Computed values

interstitial N2 in amorphous Ga-Zn-O (Ga:Zn = 5:1), Fermi level at the conduction band minimum, against N2 gas; HSE06 (remark: a learned potential made the glass; not checked against measurements; without dispersion); standard deviation of the energy of formation at charge 0 across sites neighbouring voids 0.35 eV
(O2)_i in low-density a-InGaZnO4 (ρ = 4.75 g cm⁻³), Fermi level at the conduction band minimum, against O2 gas; HSE06 (relaxed in HSE06) (remark: a learned potential made the glass; not checked against measurements, and a related check on crystals missed; without dispersion); standard deviation of the energy of formation at charge -1 across sites neighbouring voids 0.26 eV; standard deviation of the energy of formation at charge -2 across sites neighbouring voids 0.35 eV
single H₂O (molecular or dissociated into 2 OH) in a-GaZnO (Ga:Zn = 1:1), Fermi level at the conduction band minimum, against water vapour; HSE06 (remark: a learned potential made the glass; not checked against measurements, and a related check on crystals missed; without dispersion); σ(E_f) over sites next to voids, two-hydroxyl form, q = 0 0.44 eV; site-to-site scatter (1σ) of the formation energy next to voids, q = 0, molecular 0.21 eV